First-principles data

Compound, Symmetry, Case, Functional, Remark, Formation energy from the elements [eV per atom]
Ba4Ga3Pb intermetallic, #25, -, WC, doubtful: it includes the strain energy of another functional's geometry, -0.51
Cd5Mg2STe6, #8, -, DFT (r2SCAN), -, -0.74
YMnTiSn2, I-4m2, -, DFT (LDA), doubtful: it includes the strain energy of another functional's geometry, -0.28
zinc blende ZnPo, -, -, SCAN+rVV10, -, -0.17
C5FeSe5, #15, -, hybrid DFT (HSE06), doubtful: it includes the strain energy of another functional's geometry, 1.15
Mg4La4CdHg3In4, #215, -, DFT (PBEsol), -, -0.45
cadmium chloride CdCl2, -, 2D sheet, DFT (LDA), -, -1.22
Ta2InSe2S2, #9, "ordering with Cc symmetry, 71% of pairs unlike", N12, doubtful: it includes the strain energy of another functional's geometry, -0.83
CuGeNS, #160, -, PET-MAD-S 1.6 (machine-learned potential), -, 0.64
Ag5SbO4Te, #129, -, DFT (r2SCAN), doubtful: two programs disagree under PBEsol, -0.55
Sr2FeMoO6, Fm-3m, -, r2SCAN+rVV10, doubtful: it includes the strain energy of another functional's geometry, -2.69
LaZn3O4, Pm-3n, -, SevenNet-0 (machine-learned potential), -, -1.77